DFT results

With HSE06 hybrid DFT, we obtain for orthorhombic Al4P2S3 [Cmc21, orthorhombic] a calculated min. direct gap of 3.27 eV, a density of 2.25 g/cm3 and an energy above the lowest-energy combination of other phases of 16 meV per atom. With HSE06 hybrid DFT, we obtain for monoclinic SnBrF [P21, monoclinic] a calculated min. direct gap of 3.71 eV. Calculations on Ba3GeBr2 [Immm] with HSE06 hybrid DFT yield a calculated min. direct gap of 0.26 eV. Calculations on Ga2Se2S [Imm2] with HSE06 hybrid DFT yield a calculated min. direct gap of 2.44 eV and a density of 4.44 g/cm3. With r2SCAN meta-GGA, we obtain for rhombohedral RbTa(BO3)2 [R-3, rhombohedral] a calculated min. direct gap of 3.46 eV. Calculations on tetragonal Cs2PtI4 [P42/mnm, tetragonal] with HSE06 hybrid DFT yield a calculated min. direct gap of 2.37 eV. With HSE06 hybrid DFT, we obtain for orthorhombic strontium fluoroiodide [Pnma, orthorhombic] a calculated min. direct gap of 5.18 eV. Calculations on InCrF4 [P4/mmm] with HSE06 hybrid DFT yield a calculated min. direct gap of 3.99 eV. With HSE06 hybrid DFT, we obtain for orthorhombic K2PtTe2 [Immm, orthorhombic] a calculated min. direct gap of 2.19 eV. With HSE06+D3, we obtain for ScCr2Ga [Fm-3m] a calculated min. direct gap of 1.89 eV and a density of 5.76 g/cm3. Calculations on rhombohedral Rb3Au3Sb2 [R-3m, rhombohedral] with HSE06 hybrid DFT yield a calculated min. direct gap of 1.70 eV. Calculations on tetragonal Li4MgSeS2 [I-4m2, tetragonal] with HSE06 hybrid DFT yield a calculated min. direct gap of 4.16 eV and a density of 2.25 g/cm3. With HSE06 hybrid DFT, we obtain for rhombohedral KYTe2 [R-3m, rhombohedral] a calculated min. direct gap of 3.03 eV, a density of 4.46 g/cm3 and an energy above the lowest-energy combination of other phases of -142 meV per atom. Calculations on Hg4SbCl5 [P1] with HSE06 hybrid DFT yield a calculated min. direct gap of 1.72 eV. With HSE06 hybrid DFT, we obtain for trigonal Ba3Ti3O6(BO3)2 [P31m, trigonal] a calculated min. direct gap of 4.58 eV. Calculations on tetragonal DyCuOSe [P4/nmm, tetragonal] with HSE06 hybrid DFT (remark: 4f levels left out) yield a calculated min. direct gap of 2.50 eV. With HSE06 hybrid DFT, we obtain for orthorhombic Be3AsP [I212121, orthorhombic] a calculated min. direct gap of 1.27 eV. With HSE06 hybrid DFT, we obtain for hexagonal CaCuP [P63/mmc, hexagonal] a calculated min. direct gap of 1.37 eV. With HSE06 hybrid DFT, we obtain for rhombohedral RbTlBaCr2O8 [R3m, rhombohedral] a calculated min. direct gap of 3.97 eV. With HSE06 hybrid DFT, we obtain for cubic CaPbF4 [Fd-3m, cubic] a calculated min. direct gap of 5.92 eV, a calculated SOC-corrected band gap of 5.53 eV, a density of 5.73 g/cm3 and an energy above the lowest-energy combination of other phases of 24 meV per atom. With HSE06 hybrid DFT, we obtain for YbMgS2 [R-3m] a calculated min. direct gap of 1.87 eV. Calculations on rhombohedral MgZnSn2O6 [R3, rhombohedral] with HSE06 hybrid DFT yield a calculated min. direct gap of 3.80 eV, a density of 6.30 g/cm3 and an energy above the lowest-energy combination of other phases of 36 meV per atom. Calculations on monoclinic Li8Zr5S14 [C2/m, monoclinic] with HSE06 hybrid DFT yield a calculated min. direct gap of 1.95 eV. With HSE06 hybrid DFT, we obtain for orthorhombic RbNb3O8 [Cmcm, orthorhombic] a calculated min. direct gap of 4.28 eV.